crystal  space group  system  functional  remark  highest Γ-point phonon frequency [cm^-1]
AsF4  No. 1  -  HSE06+D3(BJ)  without LO-TO splitting  769
EuInAlGe2  No. 156  -  PET-OMat-S (machine-learned potential)  without LO-TO splitting  237
ordered Mg0.5Cd0.5Se  No. 115  on the lattice of MgCdS2  PBEsol  without LO-TO splitting  355
EuAgSeF  No. 129  -  PET-OMat-S (machine-learned potential)  without LO-TO splitting  258
Rb4OSe  No. 123  -  r²SCAN  without LO-TO splitting  197
LaPdGaAl  No. 160  -  PBEsol  without LO-TO splitting  296
Cd2Pb2ZnSe5  No. 160  -  PET-MAD-S 1.6 (machine-learned potential)  without LO-TO splitting  203
SrPdNi  Imma  -  r²SCAN  without LO-TO splitting  196